DFT results

We ran r2SCAN meta-GGA on TiPS in P4/nmm and found that its volume is 14.8 Å³ per atom.
When Y3AlN in Pm-3m (+1.6% biaxial strain in the (111) plane) is calculated with GGA-PBEsol, the volume is 21.6 Å³ per atom.